Calculated properties

crystal & system & theory & remark & enthalpy minus the summed enthalpies of the isolated reactants, all at 298 K [kJ mol⁻¹] \\
\hline
the product complex of the gas-phase reaction MoOF4 + SiH(OSiH3)3 → MoH(O)F3 + SiF(OSiH3)3 & singlet; second reactant: a molecular model of a hydride; surface modeled: silica & PBE0-D3(BJ)//ωB97X-D3(BJ) & not checked against measurements & -73.7 \\
reactant-complex minimum on the gas-phase potential energy surface for Si(OCH3)3(CH2CH2CH3) + HOSiH2OSiH2OH → Si(OCH3)2(CH2CH2CH3)(OSiH2OSiH2OH) + CH3OH & singlet; path: proton relay through the neighboring OH; second reactant: a molecular model of a pair of neighbouring silanols; surface modeled: silica & PBE0-D3(BJ)//ωB97X-D3(BJ) & not checked against measurements & -61.3 \\
reactant complex (RC) for TaCl5 + (CH3)2NNH2 → Ta(CH3N(CH3)NH)Cl4 + HCl (protolysis, gas phase) & singlet & ωB97M-V//ωB97X-D3(BJ) & not checked against measurements & -115.9 \\
product complex of the gas-phase ligand exchange WOCl4 + Al(N(CH3)2)3 → WO(N(CH3)2)Cl3 + Al(N(CH3)2)2Cl & singlet & PW6B95-D3(BJ)//ωB97X-D3(BJ) & not checked against measurements & -182.0 \\
gas-phase adduct of Ru(CH2CHCH2)2 with SiH2Cl2 preceding oxidative addition to form RuH(CH2CHCH2)2(SiHCl2) & singlet & PW6B95-D3(BJ)//ωB97X-D3(BJ) & not checked against measurements & -104.9 \\
reactant-complex minimum on the gas-phase potential energy surface for CH3CH2SH + Si(OH)(OSiH3)3 → H2O + Si(OSiH3)3(SCH2CH3) & singlet; second reactant: a molecular model of a lone silanol; surface modeled: silica & ωB97M-V//ωB97X-D3(BJ) & not checked against measurements & -27.9 \\
reactant-complex minimum on the gas-phase potential energy surface for MoO2Br2 + SiH(OSiH3)3 → MoH(O)2Br + SiBr(OSiH3)3 & singlet; second reactant: a molecular model of a hydride; surface modeled: silica & r2SCAN-D4//ωB97X-D3(BJ) & not checked against measurements & -19.5 \\
reactant-side complex (gas-phase ligand exchange, ZnCl2 + AlH(CH3)2 → ZnHCl + Al(CH3)2Cl) & singlet & PBE0-D3(BJ)//ωB97X-D3(BJ) & not checked against measurements & -96.5 \\
product complex of the gas-phase reaction Hf(CH3O)(MeCp)2(CH3) + Si(NH2)4 → Hf(CH3O)(MeCp)2(NH2) + Si(CH3)(NH2)3 & singlet; second reactant: a molecular model of an amino group; surface modeled: silicon nitride & ωB97M-V//ωB97X-D3(BJ) & not checked against measurements & -44.9 \\
reactant complex of the gas-phase ligand exchange Cu(acac)2 + Zn(C2H5)2 → Cu(C2H5)(acac) + Zn(C2H5)(acac) & doublet; acac: acetylacetonate & PBE0-D3(BJ)//ωB97X-D3(BJ) & not checked against measurements & -61.7 \\
gas-phase association complex of MoOF4 and cyclo-(NHSiH2NHSiH2) preceding formation of MoO(NHSiH2NHSiH2F)F3 & singlet; second reactant: a molecular model of a silazane ring of two Si; surface modeled: silicon nitride & PBE0-D3(BJ)//ωB97X-D3(BJ) & not checked against measurements; a structure keeps a stray imaginary mode & -74.7 \\
reactant-side complex (gas-phase ligand exchange, NbCl5 + AlH(CH3)2 → NbHCl4 + Al(CH3)2Cl) & singlet & ωB97M-V//ωB97X-D3(BJ) & not checked against measurements & -75.5 \\
reactant-side complex (gas-phase ligand exchange, WOF4 + AlH(CH3)2 → WH(O)F3 + Al(CH3)2F) & singlet & PBE0-D3(BJ)//ωB97X-D3(BJ) & not checked against measurements & -102.1 \\
the product complex of the gas-phase ligand exchange Co(CH2CHCH2)(CO)3 + Si2H6 → CoH(CO)3 + CH2CHCH2SiH2SiH3 & singlet & r2SCAN-D4//ωB97X-D3(BJ) & not checked against measurements & -13.7 \\
product complex of the gas-phase ligand exchange WF6 + Al(N(CH3)2)3 → W(N(CH3)2)F5 + Al(N(CH3)2)2F & singlet & PBE0-D3(BJ)//ωB97X-D3(BJ) & not checked against measurements & -147.1 \\
reactant complex of the gas-phase protolysis WH2Cp2 + CH3OH → WH2(CH3O)Cp + CpH & singlet & PW6B95-D3(BJ)//ωB97X-D3(BJ) & not checked against measurements & -27.6 \\
reactant complex of the gas-phase reaction HfCpCl3 + cyclo[NHSiH2NHSiH2] → Hf(cyclo[NSiH2NHSiH2])Cl3 + CpH & singlet; second reactant: a molecular model of a silazane ring of two Si; surface modeled: silicon nitride & PBE0-D3(BJ)//ωB97X-D3(BJ) & not checked against measurements; a structure keeps a stray imaginary mode & -51.6 \\
gas-phase adduct of Co(CO)2(NO) with Si2H6 preceding oxidative addition to form Co(SiH3)2(CO)2(NO) & singlet & PBE0-D3(BJ)//ωB97X-D3(BJ) & not checked against measurements; spin-contaminated & -69.4 \\
reactant-complex minimum on the gas-phase potential energy surface for MoOF4 + SiH3OH → MoO(OSiH3)F3 + HF & singlet; second reactant: a molecular model of a lone silanol, in its smallest model; surface modeled: silica & PW6B95-D3(BJ)//ωB97X-D3(BJ) & not checked against measurements & -61.5 \\
reactant complex of the gas-phase ligand exchange WO2Cl2 + SiH3N(CH3)2 → WO2(N(CH3)2)Cl + SiH3Cl & singlet & ωB97M-V//ωB97X-D3(BJ) & not checked against measurements & -75.7 \\
product complex for the gas-phase ligand-exchange reaction Al(CH3)2Cl + AlH3 → AlH(CH3)Cl + AlH2(CH3) & singlet & PW6B95-D3(BJ)//ωB97X-D3(BJ) & not checked against measurements & -137.2 \\
complexed product pair [CH3OH···SiCl(OSiH3)3] from the reaction of HCl with Si(OCH3)(OSiH3)3 in the gas phase & singlet; second reactant: a molecular model of a methoxy group; surface modeled: silica & PBE0-D3(BJ)//ωB97X-D3(BJ) & not checked against measurements & -11.5 \\
product complex of the gas-phase reaction Al(CH3CH(CH3)O)(CH3)2 + Si(NH2)4 → Al(CH3CH(CH3)O)(CH3)(NH2) + Si(CH3)(NH2)3 & singlet; second reactant: a molecular model of an amino group; surface modeled: silicon nitride & ωB97M-V//ωB97X-D3(BJ) & not checked against measurements & -130.5 \\
reactant complex for WCl5 + Si(OH)(OSiH3)3 → W(OSi(OSiH3)3)Cl4 + HCl in the gas phase & doublet; second reactant: a molecular model of a lone silanol; surface modeled: silica & ωB97M-V//ωB97X-D3(BJ) & not checked against measurements; strong spin-orbit coupling is left out & -87.5 \\